We ran RPBE//rev-vdW-DF2 on HCN adsorbed on the Ir(111) surface precovered with 3.9 × 10^14 N atoms/cm² (slab cell with a surface area of 1.03 nm²) (remark: the same calculation in rev-vdW-DF2 missed its lab check on clean surfaces) and found that its energy of adsorption (negative = exothermic) is -0.46 eV and its shift in adsorption energy vs. the clean surface (positive if weaker) is 0.21 eV. When HCOOH/Ru(0001) (methylcyclopentadienyl precoverage 1.9 nm⁻²) (slab cell with a surface area of 1.59 nm²) is calculated with RPBE//rev-vdW-DF2 (remark: the same calculation in rev-vdW-DF2 missed its lab check on clean surfaces), the energy of adsorption (negative = exothermic) is -0.03 eV. When SiH2Cl2 on Si-terminated TaSi2(10-12) with 11.8 preadsorbed Si atoms per nm² (slab cell with a surface area of 1.53 nm²) is calculated with optB88-vdW//rev-vdW-DF2 (remark: the same calculation in rev-vdW-DF2 missed its lab check on clean surfaces), the energy of adsorption (negative = exothermic) is -0.57 eV. When Rh(hfac)(CO)2 adsorbed on Rh(111) precovered with 10.2 Si per nm² (1.57 nm² cell, hfac: hexafluoroacetylacetonate) is calculated with r2SCAN+rVV10//rev-vdW-DF2 (remark: the same calculation in rev-vdW-DF2 missed its lab check on clean surfaces; the surface itself rearranges; the slab's lower magnetic state isn't used), the energy of adsorption (negative = exothermic) is -3.83 eV. When adsorbed SiH3N(CH3)2 on Si-terminated NbSi2(10-12) carrying 16.9 pre-adsorbed Nb per nm² (slab cell with a surface area of 1.53 nm²) is calculated with r2SCAN+rVV10//rev-vdW-DF2 (remark: the same calculation in rev-vdW-DF2 missed its lab check on clean surfaces; the surface itself rearranges; the layer rearranges into a lower form than its reference; an adsorbed state may be short-lived; it may split as it lands; the layer is metastable), the energy of adsorption (negative = exothermic) is -3.51 eV. We ran HSE06-D3//r2SCAN+rVV10 on RuCp2 adsorbed on GaN(0001), with three Cl for every four top Ga atoms (0.95 intact molecules per nm²) (remark: not checked against measurements; the gap nearly closes, so it's sensitive to the cell and method; the slab has an unscreened polarization field) and found that its adsorption energy, defined as E(adsorbate/surface) − E(surface) − E(free adsorbate) is -0.55 eV. We ran optB88-vdW//rev-vdW-DF2 on SiFI3/CoSi2(110) with mixed Co/Si termination (remark: the same calculation in rev-vdW-DF2 missed its lab check) and found that its energy of adsorption (negative = exothermic) is -1.10 eV and its energy of formation from HF(g), SiH4(g), HI(g) and H2(g) is -4.38 eV. When GaMe3 adsorbed on graphite(0001) (0.77 intact molecules per nm²) is calculated with r2SCAN+rVV10 (remark: not checked against measurements), the adsorption energy, defined as E(adsorbate/surface) − E(surface) − E(free adsorbate) is -0.56 eV. When Mo(CO)6 adsorbed on bare monoclinic HfO2(001) (coverage 0.95 per nm², intact) is calculated with r2SCAN+rVV10 (remark: not checked against measurements; the surface is metastable, as it has a lower form; a bond of the surface opens), the adsorption energy, defined as E(adsorbate/surface) − E(surface) − E(free adsorbate) is -2.29 eV. When SiMe2(NMe2)2 adsorbed on bare MgO(100) (0.71 intact molecules per nm²) is calculated with RPBE-D3//r2SCAN+rVV10 (remark: not checked against measurements), the adsorption energy, defined as E(adsorbate/surface) − E(surface) − E(free adsorbate) is -1.31 eV.